Calculated properties

Mg$_4$NiZn$_3$ in P4/mmm, #123; r2SCAN+rVV10; average volume per atom 16.2 Å3/atom
FeCo$_2$PdN in P4/mmm, #123; SevenNet-0 (machine-learned potential); E$_f$ -0.06 eV/atom